FeO₂₄P₆Ti₅ in #1 | r2SCAN+U | second-order elastic constant C45: -7.8 GPa | second-order elastic constant C46: -3.9 GPa | second-order elastic constant C56: 7.8 GPa
lutetium calcium oxyborate (Ca₄LuO(BO₃)₃) in #8 | r2SCAN | second-order elastic constant C44: 26.7 GPa | second-order elastic constant C55: 47.8 GPa | second-order elastic constant C66: 59.1 GPa | second-order elastic constant C15: 8.4 GPa | second-order elastic constant C25: 2.8 GPa | second-order elastic constant C35: 4.3 GPa